## Mg3Au2In(110) surface [Pmc21], 11.9 Å thick
GGA-PBEsol results
remark: doubtful
average DOS within approximately ±0.2 eV of the Fermi level: 0.356 states/eV per atom

## γ-zirconium monohydride
r2SCAN meta-GGA results
average DOS within approximately ±0.2 eV of the Fermi level: 0.436 states/eV per atom

## Au4In2Sb(11-20) surface [R-3m], 5.4 Å thick
HSE12 results
remark: doubtful
average DOS within approximately ±0.2 eV of the Fermi level: 0.274 states/eV per atom

## PtCu4Ga(11-20) surface [P-3m1], 4.1 Å thick
SG4 results
remark: doubtful: the k-mesh, or the interpolation on it, may be too coarse
average DOS within approximately ±0.2 eV of the Fermi level: 0.527 states/eV per atom